- tetragonal Ti₃Pt₂Ga (P4/mmm), neutral Ga_Pt center, 24-atom cell, from the pure elements: MACE-MPA-0 (machine-learned potential) defect formation energy 0.79 eV
- CoPdP (P4/nmm): r2SCAN near-Fermi-level density of states (DOS, window half-width ≈ 0.4 eV) 0.284 states/eV per atom
- tetragonal MgYSc₂O (P4/mmm), neutral Mg_Y center, 30-atom cell: PBEsol near-Fermi-level density of states (DOS, window half-width ≈ 0.4 eV) 0.778 states/eV per atom
- ilmenite-type ZnSiO₃ (R-3): rigid-ion Morse (force field) elastic stiffness c44 64.24 GPa, Voigt-Reuss-Hill Poisson ratio ν_VRH 0.321
- TlSe-type InGaTe₂, Sn_Te center, 1 in 16: HSEsol calculated energy gap between occupied and unoccupied states 0.166 eV
- YZrZn2 (P4/mmm): HSE06 near-Fermi-level density of states (DOS, window half-width ≈ 0.2 eV) 0.580 states/eV per atom, Fermi-surface average of vF 3.317 10⁵ m/s
- rhombohedral CoGaB₂O₆ (R-3), neutral Vac_B center, 40-atom cell, from the pure elements: N12 (remark: doubtful: it includes the strain energy of another functional's geometry) defect formation energy 10.10 eV
- tetragonal VWRu (P4/nmm), (100) face, 4.5 Å film: PBEsol near-Fermi-level density of states (DOS, window half-width ≈ 0.2 eV) 0.828 states/eV per atom, degree of spin polarisation around EF 16.32 %, largest on-site spin moment 0.529 μB
- Au2Cu3 (P4/m), Ni substituting for Au, 1 in 12: HSE06 ΔE_sub 0.46 eV
- cubic KF (Pm-3m), Cl_F center, 1 in 16: PBEsol ΔE_sub 2.01 eV
- orthorhombic Mg₃Ga₂Al (Ibam), (010) face, 7.1 Å film: r2SCAN+SOC vacuum work function 3.56 eV
- monoclinic CsTlIn₂I₄ (P2/m), neutral Vac_I center (next to 1 Cs, 3 In and 2 Tl), 32-atom cell: r2SCAN0 calculated largest Eg near the Fermi energy 1.624 eV, calculated energy gap between occupied and unoccupied states 1.318 eV, net spin magnetic moment per cell 1 μB, largest on-site spin moment 0.170 μB
- trigonal MoVC₂ (P-3m1), (10-10) face, 5.0 Å film: LDA surface energy σ 2.41 J/m²
- HfZr2Ag, (110) film, about 9 Å thick, with Sc for the outermost Zr: HSE06 near-Fermi-level density of states (DOS, window half-width ≈ 0.2 eV) 0.629 states/eV per atom
- tetragonal Hf₃TaRh₂ (P4/mmm), (110) face, 6.9 Å film: HSE06 calculated band gap 0.00 eV
- InPS3Se (P1): PBEsol static dielectric constant ε0 10.1